According to r2SCAN, the fcc Ir(111) / 4 atomic planes of Mo2N (fcc metal with ordered N in half of its octahedral holes)(001) / fcc Ir(111) junction (stack listed bottom to top, 17:6:17 surface unit cells, maximum strain 2.1%, twist between close-packed rows of successive crystals 4° then 4°, leads aligned) (remark: this method missed its lab check; an idealized interface; a layer is distorted or partly rebuilt; a lower structure may exist) has an adhesion energy per unit area at the upper Ir/Mo2N interface of 4.13 J/m². According to r2SCAN, an O atom (bonded to 2 In and 2 Zn; 3.80 Å from the defect) at interstitial H (charge -1; as H on metal; nearest metals In at 1.8 Å, In at 2.3 Å, In at 2.4 Å, Zn at 2.7 Å and In at 3.4 Å) in amorphous 5:1:3 indium-gallium-zinc oxide (remark: such values missed their lab check; a learned potential made the glass; usually not the lowest form at this charge; includes a lasting rearrangement of the glass) has a ¹⁷O NMR quadrupolar coupling parameter C_Q of 2.45 MHz and an electric-field-gradient (EFG) asymmetry η of 0.50. According to one-shot HSE06 on r2SCAN+rVV10 orbitals and geometries, a nonpolar o-phase (Pbcn) ZrO2 (111) film with 8 layers of metal ions and vacuum on both sides (indices in the a, b, c = 5.0, 5.6, 5.2 Å setting, adsorbate-free) (remark: not checked against measurements; the Pbcn crystal isn't quite a minimum; it may have no barrier to the lower form; only metastable) has an E_surf (mean of both faces) of 1.21 J/m² and an E_rel (reference: bulk monoclinic P21/c) of 336.7 meV per cation. At the r2SCAN with semicore states level, a Ga atom (bonded to 4 O at 1.81 to 1.96 Å) in amorphous In-Ga-Zn oxide (In:Ga:Zn = 2:2:1) (defect-free, quenched sample 2) (remark: such values missed their lab check; a learned potential made the glass) shows a ⁷¹Ga quadrupole coupling constant (C_Q) of 24.2 MHz. According to r2SCAN, an In atom (bonded to 5 O; 3.71 Å from the defect) at an O vacancy holding one H (charge +1; as H on metal; the missing O was bonded to 2 In and 2 Zn; nearest metals Zn at 2.0 Å, Zn at 2.1 Å, In at 2.1 Å, In at 2.4 Å and Zn at 3.4 Å) in amorphous In-Zn mixed oxide with a molar In-to-Zn ratio of 1:2 (remark: such values missed their lab check, which had only other elements; a learned potential made the glass) has a ¹¹⁵In nuclear quadrupole coupling constant (C_Q) of 99 MHz and an electric-field-gradient (EFG) asymmetry η of 0.28. According to r2SCAN+rVV10 on rev-vdW-DF2 geometries, an ordered monolayer of the thiol C6H5F9S (R-SH → RS* + ½ H2, R = 1H,1H,2H,2H-perfluorohexyl) on clean Mo(110) (1-molecule cell, 3.58 molecules/nm²) (remark: this kind of calculation missed its lab check; such changes were mostly too negative) has a Φ_coated − Φ_uncoated of 0.02 eV. According to ωB97X-D3(BJ), gaseous InHBr2⁺ (doublet, cation of: dibromohydridoindium) has a vibrational zero-point energy of 0.211 eV. At the r2SCAN+rVV10 level, the reaction HfCl4 → HfCl3* + Cl* (dissociative adsorption) on clean Rh(111) (0.99 nm² surface cell) (remark: r2SCAN+rVV10's magnetism here may be an artefact) shows a d(Hf–Cl) at the TS (bond cleaved) of 3.09 Å and a lower bound on the imaginary frequency of the transition state of 34 1/cm. At the RPBE + dilute-defect thermodynamics level, a missing W atom (V_W) in Al5W in P6_322 (remark: the same calculation in r2SCAN missed its lab check on diffusion in compounds) shows an Arrhenius formation energy at 300 °C at exact stoichiometry of 1.82 eV, an effective formation energy at 300 °C with 0.2 at.% excess Al of 0.74 eV and an effective formation energy at 300 °C with 0.2 at.% excess W of 3.20 eV. According to r2SCAN, Th segregated at the Σ9 (114)[1-10] symmetric tilt grain boundary in fcc Ir (one solute per 1.25 nm² of boundary area) (remark: not checked against measurements; the parted cell's thin grains changed as it relaxed) has a segregation energy to the free surface, referenced to a substitutional solute in bulk Ir, most favourable site on either fracture surface (negative favours segregation) of -5.26 eV. According to r2SCAN + Boltzmann transport with a constant relaxation time, B4LaRu4 in P4_2/n (structure optimized with r2SCAN) (remark: this method missed its lab check on Hall coefficients for a constant mean free path) has an ordinary R_H at 295 K (H ∥ a, low-field limit, negative if electron-like) of 9.80 ×10⁻¹⁰ m³/C, a low-field ordinary Hall coefficient R_H at 295 K for B ∥ c of 2.34 ×10⁻¹⁰ m³/C and an ordinary ⟨R_H⟩ (295 K, B → 0, orientation average) of 7.31 ×10⁻¹⁰ m³/C. According to HSE06 at r2SCAN's lattice, Mg on Zn's site in InGaZnO4 in P2/m (Ga and Zn ordered in rows, charge 0, Cs symmetry) has a ⟨d(Mg–O)⟩ over 4 O neighbors of the defect Mg of 1.982 Å. At the ωB97M-V//ωB97X-D3(BJ) level, the gas-phase dissociative electron attachment e⁻ + MgCl(NEt2) → Mg(NEt2)⁻ + Cl (remark: not checked against measurements) shows a reaction threshold energy from thermochemistry at 0 K of 3.90 eV. At the LAK level, GeNb3S6 in P6_3/mcm (structure optimized with r2SCAN) shows a ballistic conductance per unit area across the (0001) plane of 0.0655 ×10¹⁵ S/m², a ballistic conductance per unit area across the (10-10) plane of 0.266 ×10¹⁵ S/m², a ballistic conductance per unit area across the (11-20) plane of 0.266 ×10¹⁵ S/m² and a ballistic conductance per unit area across the (10-11) plane of 0.250 ×10¹⁵ S/m². At the r2SCAN level, wurtzite AlN with Ca on 8.33% of the cation sites and Ti on 8.33% of the cation sites ((0001) film at -3% biaxial strain, one quasi-random Al40Ca4Ti4N48 cell) (remark: not checked against measurements) shows a longitudinal wave velocity along the c axis at constant electric displacement of 10.54 km/s. At the PBEsol + harmonic transition-state theory on rescaled r2SCAN geometries and vibrations level, N interstitial migration in Al3Ru2 in I4/mmm (fastest direction, in the (001) plane, at 1 bar N2, assuming a dilute solution and no compound formation) (remark: not checked against measurements; reaching this path from the most stable site may cost more) shows a log₁₀[Φ/(atoms m⁻¹ s⁻¹)] at 100 °C of -2.3, a log₁₀[Φ/(atoms m⁻¹ s⁻¹)] at 400 °C of 6.6 and a log₁₀[Φ/(atoms m⁻¹ s⁻¹)] at 800 °C of 10.8. According to optB88-vdW//rev-vdW-DF2, the loss of one H atom from adsorbed SiHF3 to the Si/Ti-terminated Ti5Si3(0001) surface, leaving SiF3* and H* (remark: not checked against measurements; the program warned about an electronic state) has a ΔE_r (each adsorbed species calculated separately) of -1.03 eV. According to HSE06, the O-H pair (O_i–H_i) in low quartz (O2Si) (spin magnetic moments of 0 and 1 μB in charge states +1 and 0, respectively, metastable in charge state 0) has a (1+/0) donor level above the valence band of 2.34 eV and a (1+/0) donor level below the conduction band of 5.49 eV. According to PBEsol, perovskite SrTiO3 with 1 Nb for Ti and 1 N for O in 8 formula units (lowest arrangement found, stress-free, space group P1, pseudocubic axes a ≤ b ≤ c) (remark: the same calculation in r2SCAN+rVV10 missed its lab check; the cell is polar, so this may be a frozen ferroelectric's response; omits the quantum motion that keeps real SrTiO3 non-polar) has a soft-mode frequency along the a axis of 37 1/cm, a frequency of the soft mode polarized along b of 37 1/cm, an ω_soft (E ∥ c) of 37 1/cm, a Δε_soft/ε_ion along a of 0.10, a proportion of the ionic dielectric response along b arising from the soft phonon of 0.13 and a c-axis soft-mode contribution normalized to the c-axis ionic dielectric constant of 0.14. At the CCSD(T)//ωB97X-D3(BJ) level, the gas-phase ion-pair formation e⁻ + Ta(O)Me → TaMe⁺ + O⁻ + e⁻ (remark: not checked against measurements) shows a reaction threshold energy from thermochemistry at 0 K of 13.62 eV. At the ωB97M-V/SMD//B3LYP-D4 with 12 explicit outer waters plus a DLPNO-CCSD(T) correction found without them level, the acid–base equilibrium [WO(OH)2(H2O)3]²⁺ ⇌ H⁺ + [WO2(OH)(H2O)3]⁺ in aqueous medium (remark: the same calculation in ωB97M-V/SMD missed its lab check; the method's mean absolute error on like measurements is 1.9 log units) shows a pKa (25 °C) of -9.0. At the r2SCAN level, the Mg-Hf pair (Mg_Si–Hf_Si) in β-N4Si3 in P6_3/m (charge 0, C1 symmetry, local vibrational mode: the 2nd highest of 4, mostly of atoms other than the defect's Mg) (remark: may lie within the host's longitudinal optical band) shows a harm. freq. of 1171 1/cm and a harmonic wavenumber after ¹⁴N → ¹⁵N isotope substitution at an N site 1.92 Å from the defect Mg atom of 1154 1/cm. According to ωB97X-D3(BJ), gaseous Al(NCO)3 (name: tris(isocyanato)aluminium) has a vibrational zero-point energy of 1.143 eV. According to r2SCAN, polar orthorhombic Hf0.5Zr0.5O2 (space group Pca2₁) ((001) film, equibiaxial strain -3%, one SQS realization (Hf16Zr16O64), lowest unconstrained path found for polarization switching in 32 f.u.) (remark: not checked against measurements; the path passes a structure below both polar states) has a polarization switching barrier of 25.9 meV per formula unit.